Calculations on gaseous CBr3 (name: tribromomethyl radical) with r²SCAN-D4//ωB97X-D3(BJ) yield an adiabatic ionization energy (AIE) of 7.79 eV.
Calculations on the gas-phase reaction BiH2(NHtBu) → BiH2(NH2) + Me2C=CH2 with transition-state theory on r²SCAN-D4//PBE0-D3(BJ) (remark: not checked against measurements) yield a log10 of the first-order rate coefficient at the high-pressure limit, in s⁻¹, at 200 °C of -11.2, a log10 of the first-order rate coefficient at the high-pressure limit, in s⁻¹, at 300 °C of -6.9 and a log10 of the first-order rate coefficient at the high-pressure limit, in s⁻¹, at 400 °C of -3.9.
With DFT-r2SCAN, we obtain for an O atom (bonded to 3 Ga; 3.97 Å from the defect) at interstitial H (charge -1; as a hydroxyl; nearest metals Ga at 2.4 Å, Ga at 2.7 Å, Ga at 3.6 Å, Ga at 3.7 Å and Ga at 3.7 Å) in a-Ga2O3 (remark: not checked against measurements; a learned potential made the glass; metals trap two of the electrons, and in HSE06 such forms are almost never as stable as charge +1; without the cell's charged background, about 0.2 eV higher per unit of positive charge; with the core hole its sign may differ) an initial-state O 1s binding energy relative to the average for oxygen in the defect-free film of 0.17 eV and an O 1s binding energy shift in the initial-state approximation, relative to the same atom without the defect of 0.04 eV.
With r²SCAN ΔSCF on r²SCAN+rVV10 geometries, we obtain for a surface Co atom (bonded to 9 Co, and to C and W of the adsorbate; level with the adsorbate-free surface's top heavy atom; one of 2 alike) beside reacted W(CO)6 (split into C5O5W (on Co) and CO (on Co)) on clean Co(0001) (θ = 1.19 nm⁻²) (remark: its lab check passed, but had no case like this; its calibration, in a metal, may not carry over; other products may be lower; about the mean of a spin-split line) a Co 2p3/2 core-electron binding energy (CEBE) from E_F on a scale anchored to one measured line of 778.37 eV.
With B2GP-PLYP-D3(BJ)//ωB97X-D3(BJ), we obtain for the gas-phase dissociative ionization e⁻ + InMe3(NHMe2) → InMe3 + HNMe2⁺ + 2 e⁻ (remark: not checked against measurements) a thermochemical threshold at 0 K of 9.01 eV.
Calculations on an adlayer of CH3 on Cu(111) (0.9 nm² cell) with optB88-vdW//rev-vdW-DF2 (remark: at best metastable in rev-vdW-DF2; a forced packing, past saturation) yield a mean adsorption energy per adsorbate at 11.1 per nm² (negative values mean binding) of -1.08 eV.
With HSE06 on r²SCAN geometries, we obtain for R3m-phase InGaZnO4 doped on the In site at Y/(Y + In) = 25 at.% (3.1×10²¹ Y atoms/cm³) (crystalline, Ga and Zn in distinct layers, ordered neutral dopants, lattice constants fixed at pristine r2SCAN values, SOC neglected) (remark: not checked against measurements) a conduction electron group velocity as a fraction of the undoped band's at the filling level for one electron per dopant atom, corrected for folding by the dopant superlattice of 1, an unfolded conduction-band spectral weight at the Fermi level expected for one electron per dopant of 93 %, a projection of the conduction band onto Y atoms at the Fermi energy for one electron per dopant atom of 1.7 % and a wavefunction weight of the undoped conduction band on the replaced atom, at the nominal Fermi level for one electron per impurity atom of 5.7 %.
With DFT-HSE06, we obtain for Ir on Pt's site beside a vacancy of Se in free-standing monolayer 1T-PtSe2 (remark: such values missed their lab check) a (0/1+) donor level above the valence band of 0.24 eV, a (0/1+) donor level below the conduction band of 1.74 eV, a Fermi-level position of the +1/0 charge-state transition, with the vacuum level as zero of -5.90 eV, a (1−/0) acceptor level above the valence band of 1.18 eV, a (1−/0) acceptor level below the conduction band of 0.80 eV and a Fermi-level position of the 0/-1 charge-state transition, with the vacuum level as zero of -4.96 eV.
With r²SCAN+rVV10, we obtain for a free-standing (100) film of 6 cation layers cut from monoclinic (P21/c) HfO2 (with 1 NH3 taken up on each face per 27 Å² cell) (remark: not checked against measurements) a percent change in the distance between cation planes 1 and 2 with respect to the bulk (counting inward from each surface and averaging the two) of -1.6 %, a percent change in the distance between cation planes 2 and 3 with respect to the bulk (counting inward from each surface and averaging the two) of 0.1 % and a percent change in the distance between cation planes 3 and 4 with respect to the bulk (counting inward from each surface and averaging the two) of -0.4 %.
Calculations on a Ga atom (bonded to 4 O at 1.82 to 1.91 Å) in low-density amorphous structure of InGaZnO4 at 5.53 grams per cubic centimetre (non-defective cell, melt-quench realization 4) with DFT-r2SCAN (remark: such values missed their lab check; a learned potential made the glass) yield a ⁷¹Ga quadrupole coupling C_Q (eQV_zz/h) of -18.4 MHz and an electric field gradient asymmetry parameter of 0.81.
With r²SCAN with semicore states, we obtain for an In atom (bonded to 5 O at 2.12 to 2.19 Å) in amorphous mixed oxide of indium, gallium and zinc in the atomic proportions 5:1:3 (non-defective cell, melt-quench realization 1) (remark: such values missed their lab check, which had only other elements; a learned potential made the glass) a ¹¹⁵In quadrupolar coupling constant C_Q of -208 MHz.
Calculations on Au on Si's site next to interstitial F in diamond cubic Si (space group Fd-3m) (charge +1, spin 1/2, about Cs symmetry, nucleus: F with 1 Si at 1.62 Å, part of the defect, 3.19 Å from the atom with the most spin) with DFT-HSE06 (remark: rough, as it's sensitive to the k-mesh; in a test radical the isotropic part was over 25% off the all-electron value) yield an isotropic part of the fluorine-19 hyperfine coupling of -10.5 MHz and a ¹⁹F axial hyperfine parameter (A∥ − a_iso)/2 of 5.83 MHz.
Calculations on the gas-phase reaction GaBr3(AsH3) → GaBr3 + AsH3 with PBE0-D3(BJ) (remark: this method missed its lab check) yield a ΔH_diss(298 K) of the bond of 52.6 kJ mol⁻¹ and a ΔS(298 K, 1 bar) for the reaction of 139 J/(mol K).
Calculations on cubic SiC (3C, F-43m) with 6.25% of the silicon atoms replaced by bismuth (3.0×10²¹ cm⁻³) (non-SOC calculation, ordered array of neutral impurities, host at its undoped r2SCAN lattice constants) with DFT-r2SCAN (remark: not checked against measurements) yield an E_F relative to the CB edge (undoped host, rigid bands, equal number of added electrons) of 0.960 eV and a Fermi-level density of states N(E_F) for the same number of electrons in rigid host bands of 5.6e+21 per eV per cm³.
Calculations on the point defect H_Ge in diamond-cubic Ge (space group Fd-3m, No. 227) (defect charge -3, off-center H resembling an interstitial next to a vacancy, scattering by free carriers excluded, 1e20 defects per cm³) with HSE06 (partly with r²SCAN force constants) + T-matrix and Boltzmann transport (remark: the same calculation in r2SCAN missed its lab check on dopants that give free carriers; rough, as its electronic state depends on the k-points; rough, as an atom is too loosely held to be harmonic) yield an average phonon-defect relaxation rate 1/τ at 0.5 THz, mass mismatch only of 0.0098 ns⁻¹, an average phonon-defect relaxation rate 1/τ at 1 THz, mass mismatch only of 0.16 ns⁻¹, an average phonon-defect relaxation rate 1/τ at 1.5 THz, mass mismatch only of 0.85 ns⁻¹, an average phonon-defect relaxation rate 1/τ at 2 THz, mass mismatch only of 4.5 ns⁻¹, an average phonon-defect relaxation rate 1/τ at 3 THz, mass mismatch only of 33 ns⁻¹ and an average phonon-defect relaxation rate 1/τ at 4 THz, mass mismatch only of 64 ns⁻¹.
With scalar-relativistic CCSD(T), we obtain for an isolated pair of neutral Ba and Hg atoms (lowest electronic state found, relative to the separate atoms) (remark: not checked against measurements; less sure, as one determinant describes the pair poorly) a two-body interaction energy at 0.8 Å separation of 941.4 eV.
Calculations on the formation of HCHO* and an adsorbed hydrogen atom from CH2OH* on silicon-terminated C49-type TiSi2(021) (Miller indices for a < c < b) with r²SCAN+rVV10//rev-vdW-DF2 (remark: the same calculation in rev-vdW-DF2 missed its lab check) yield a reaction barrier measured from the adsorbed reactant of 0.79 eV.
With RPBE, we obtain for LiPd (space group P-6m2) (remark: not checked against measurements) a resistivity–mean free path product for transport along a, constant-λ approximation of 9.38 ×10⁻¹⁶ Ω m², a (ρ₀λ)_c, constant mean free path of 34.5 ×10⁻¹⁶ Ω m² and a ρλ averaged over directions at constant λ of 12.4 ×10⁻¹⁶ Ω m².
Calculations on the point defect Ir_i in α-quartz SiO2 (overall spin moment 2 μB when the defect charge is +1, 1 μB when it is 0, metastable arrangement when it is +1) with DFT-HSE06 (remark: such values missed their lab check) yield a relaxation energy in charge state +1, from the equilibrium geometry of charge state 0 of 1.80 eV, a Huang–Rhys factor for lattice relaxation after the charge-state change 0 → +1, evaluated in charge state +1 of 76, an effective phonon energy ħΩ in charge state +1, along the +1/0 configuration coordinate of 20 meV, a relaxation energy in charge state 0, from the equilibrium geometry of charge state +1 of 1.96 eV, a Huang–Rhys factor for lattice relaxation after the charge-state change +1 → 0, evaluated in charge state 0 of 74 and an effective phonon energy ħΩ in charge state 0, along the +1/0 configuration coordinate of 23 meV.
With r²SCAN+rVV10, we obtain for a substrate-free film of 8 cation layers cut parallel to (10-10) from a wurtzite-type AlN crystal (P63mc) (no adsorbates) (remark: not checked against measurements) an effective coordination number in cation layer 1 from the surface, averaged over both faces of 3.4, an effective coordination number in cation layer 2 from the surface, averaged over both faces of 4.0, an effective coordination number in cation layer 3 from the surface, averaged over both faces of 4.0 and an effective coordination number in cation layer 4 from the surface, averaged over both faces of 4.0.
Calculations on the reaction O-H* + Ru(tmm)(CO)3 → O-Ru(CO)3(tmm·H)* (Ru(tmm)(CO)3 = tricarbonyl(trimethylenemethane)ruthenium) at a full inhibitor layer of aniline (bound by aniline + OH* → C6H6N* + H2O; 2.7 per nm²) on amorphous TiO2 with 4.1 OH per nm² (1.46 nm² cell, gas at 10 Pa) with transition-state theory on rev-vdW-DF2//r²SCAN+rVV10 (remark: not checked against measurements; an unconfirmed saddle; one patch of a glass that a learned potential made; other bonds change too; with estimated vibrations) yield a log10 of the site-normalised net rate (s⁻¹) at 150 °C, parallel reactions not considered of -11.1, a log10 of the site-normalised net rate (s⁻¹) at 250 °C, parallel reactions not considered of -9.2 and a log10 of the site-normalised net rate (s⁻¹) at 350 °C, parallel reactions not considered of -7.9.
With PBE0-D3(BJ)//ωB97X-D3(BJ), we obtain for the gas-phase ion-pair formation e⁻ + AlMe2(OSiMe3) → AlMe(OSiMe3)⁺ (rearranged) + CH3⁻ + e⁻ (remark: not checked against measurements) a thermochemical threshold at 0 K of 9.61 eV.
With harmonic transition-state theory on r²SCAN+rVV10//rev-vdW-DF2, we obtain for Me-amd* + SiH2* formation from SiH2N(C(CH3)(NCH3))(CH3)* on a (10-15)-oriented Ru surface (Me-amd: N,N'-dimethylacetamidinate) (remark: the same calculation in rev-vdW-DF2 missed its lab check on barriers; further bonds break past the saddle) a log₁₀ of the forward rate constant k_f (s⁻¹) at 200 °C of 11.5, a log₁₀ of the forward rate constant k_f (s⁻¹) at 300 °C of 11.9, a log₁₀ of the forward rate constant k_f (s⁻¹) at 400 °C of 12.2 and a log10 of the reverse rate constant in s⁻¹ at 300 °C, per site at unit coverages of 7.6.
Calculations on the reaction HBr(g) → HBr(surface, split or whole) on initially bare monoclinic ZrO2(-111), after adsorbing 10.5 HBr per nm² (1.33 nm² cell) with (RPA+rSE)@PBEsol//r²SCAN+rVV10 (remark: not checked against measurements; a rebuilt layer, which a real surface needn't reach; rSE may overbind here) yield an average reaction energy from zero to this coverage of -0.87 eV.